Simulation summary

compound & symmetry & system & theory & remark & result \\
\hline
Cu3Ni3S8 & No. 166 & - & HSEsol & - & density of states within about 0.4 eV of the Fermi level 0.452 states/eV per atom \\
Ga2Hf5Sb & No. 69 & substitutional tin impurity at the antimony site (Sn_Sb), 1 in every 4 substituted & OFR2 & doubtful: it includes the strain energy of another functional's geometry & substitution energy 0.52 eV \\
CoAu3Cu2Sn6 & C2/m & - & HISS & - & density of states within about 0.4 eV of the Fermi level 0.287 states/eV per atom \\
ZrBrCl & R3m & sheet, 2 layers & HSE06+D3(BJ) & - & calculated smallest direct gap 1.777 eV; hole mass (harmonic mean over directions) 0.406 m_e \\
PdHf & No. 63 & substitutional zinc impurity at the palladium site (Zn_Pd), 1 in every 12 substituted & DFT (r2SCAN) & - & density of states within about 0.4 eV of the Fermi level 0.675 states/eV per atom \\
Fe4PtNi & Pmmm & (110) surface, 4.2 Å film & hybrid DFT (HSE06) & doubtful & spin polarisation near the Fermi level -19.01 % \\
Zn2CrAl3O8 & R-3m & neutral Cr-on-Zn antisite, 28-atom cell & hybrid DFT (HSE06) & - & net spin moment of the cell 10 μB; largest spin moment on one atom 3.608 μB \\
Au4CuGa & - & (010) film, about 11 Å thick ({001} on the underlying tetragonal axes), with Pd for the outermost Au & DFT (PBEsol) & - & mean distance to the nearest neighbour 2.551 Å; height between the outermost atoms 8.351 Å; distance from a replaced site to the nearest atom of the rest of the film 2.476 Å \\
CoAuS2(10-10) & No. 166 & film thickness 4.8 Å & hybrid DFT (HSE06) & doubtful & work function 5.70 eV \\
Co4RhTi5(110) & No. 123 & film thickness 8.3 Å & DFT (PBEsol) & doubtful & net moment 0.02 μB/atom \\
Ga4InAsSb4 & No. 8 & neutral antisite arsenic on the antimony sublattice (As_Sb) (site 3 of 4), 30-site supercell, all Δμ = 0 relative to the elemental phases & DFT (LDA) & doubtful: it includes the strain energy of another functional's geometry & defect formation energy -0.12 eV \\
BiPtRaO6 & No. 149 & neutral platinum self-interstitial (Pt_i), 27-site supercell, all Δμ = 0 relative to the elemental phases & DFT (LDA) & doubtful: it includes the strain energy of another functional's geometry & defect formation energy 2.65 eV \\